First-principles data

| crystal | space group | case | theory | result |
|---|---|---|---|---|
| D022 Al₃Nb | - | cobalt-on-aluminum substitution (site 2 of 2), 1 out of 27 | DFT (PBEsol) | N(E) within ~0.4 eV of E_F 0.372 states/eV per atom; spin polarisation in the vicinity of the Fermi level -13.59 %; max. atomic spin moment m_s 0.816 μ_B |
| Cr₂Fe₅ | I4/mmm | (001) slab, t_film = 9.6 Å | r2SCAN meta-GGA | mean nearest-neighbour distance 2.470 angstrom; slab thickness d between the centres of the outermost atoms 8.575 angstrom; minimum interatomic distance 2.469 angstrom |
| Hf3Pt2NiAl3 | P-62m | (10-10) surface, 18.3 Å film | DFT-LDA | work function φ 3.87 eV |
| Co₈Fe₃NiPd | Cm | - | EAM (force field) | compression modulus 161 GPa |
| Ni₉Ti₂Zn | P4/mmm | neutral titanium-on-zinc antisite, 48-site supercell | DFT (PBEsol) | N(E) within ~0.4 eV of E_F 0.821 states/eV per atom; total spin moment per cell 0.001 μ_B; max. atomic spin moment m_s 0.000 μ_B |
| Ge₄NiPd₂ | R3̄m | (112̄0) slab, t_film = 5.8 Å | HSE06 hybrid DFT | work function φ 4.77 eV |
| N₈Ti₅Zr₃ | F222 | phosphorus-on-nitrogen substitution (site 2 of 5), 1 out of 16 | r2SCAN+rVV10 | N(E) within ~0.4 eV of E_F 0.415 states/eV per atom |
| AlCuNiZr | F4̄3m | (110) slab, t_film = 6.5 Å | r2SCAN+rVV10 | work function φ 4.15 eV |